{"compound": "the reaction acac* + CH3OH* → Hacac* + CH3O* on Mo(110)", "system": "Hacac: acetylacetone (enol), acac: acetylacetonate", "method": "RPBE//rev-vdW-DF2", "remark": "a lower minimum lies just before the saddle", "transition-state energy relative to the separately adsorbed reactants [eV]": 0.44}
{"compound": "the reaction N2H4* + Cl* → NH2NH* + HCl* on Rh(211)", "method": "rev-vdW-DF2", "remark": "this method missed its lab check; freeing the products takes more than this barrier; a reactant or product has no intact minimum", "transition-state energy relative to the separately adsorbed reactants [eV]": 1.68}
{"compound": "the reaction CH2C(C)C(CH3)CO* + O* → CHC(C)C(CH3)CO* + OH* on Ru(10-15)", "method": "RPBE//rev-vdW-DF2", "remark": "the barrier may be far too high, as the path may not begin at the reactant's lowest pose", "transition-state energy relative to the separately adsorbed reactants [eV]": 2.39}
{"compound": "CCH2CH2C* + O* → CCH2CHC* + OH* on Ir(111)", "method": "RPBE//rev-vdW-DF2", "transition-state energy relative to the separately adsorbed reactants [eV]": 1.80}